DFT results

| compound | symmetry | theory | DOS within ~0.2 eV of EF [states/eV per atom] |
|---|---|---|---|
| Mg3Cu5 | C222 | SCAN | 0.303 |